Computed values

1. Ti5VC3N3 (space group P3m1, No. 156): r²SCAN+SOC volume 9.6 Å³/atom
2. BaSnF6 (space group Fm-3m), -1.6% biaxial strain in the (001) plane: DFT-r2SCAN volume 23.0 Å³/atom